When the (010) surface of Mg2CdHgSe4 (Cm) (8.6 Å film) is calculated with DFT (LDA), the electron affinity (EA) is 4.54 eV.

We ran TASK on the (11-20) surface plane of B4 MgS (6.0 Å film) and found that its electron affinity (EA) is 0.83 eV.

When the (110) surface plane of K<sub>4</sub>AgCl<sub>5</sub> (I4, No. 79) (13.5 Å film) is calculated with DFT (LDA), the electron affinity (EA) is 1.97 eV.

We ran HISS on the (110) surface plane of BaSr<sub>2</sub>CrF<sub>8</sub> (P-1, No. 2) (10.6 Å film) and found that its electron affinity (EA) is 1.23 eV.

When a sheet of γ-PdCl2 (P21/c) (2 layers) is calculated with mTASK, the electron affinity (EA) is 5.42 eV.

We ran DFT-HSE06 on the (100) surface plane of ordered Mg<sub>0.4</sub>Cd<sub>0.6</sub>S (I-4m2, No. 119) (4.1 Å film) and found that its electron affinity (EA) is 3.28 eV.

When the (010) surface plane of SnGe<sub>2</sub>SeTe<sub>2</sub> (Cm, No. 8) (6.3 Å film) is calculated with LAK, the electron affinity (EA) is 4.11 eV.

When the (100) surface of BaCrO4 (Pnma) (4.5 Å film) is calculated with r2SCAN+rVV10+SOC, the electron affinity (EA) is 3.59 eV.

When a sheet of Mo2SSe2Te (Cm) (1 layer) is calculated with mTASK (remark: doubtful), the electron affinity (EA) is 3.10 eV.

When a sheet of CaPS3 (R-3) (1 layer) is calculated with r2SCAN+D3(BJ), the electron affinity (EA) is 3.89 eV.

When a sheet of BiSF (P3m1) (2 layers) is calculated with r2SCAN+D3(BJ) (remark: doubtful), the electron affinity (EA) is 5.96 eV.

When a two-dimensional crystal of CaOCl (C2/m, No. 12) (1 layer) is calculated with v2-sregTM, the electron affinity (EA) is 4.14 eV.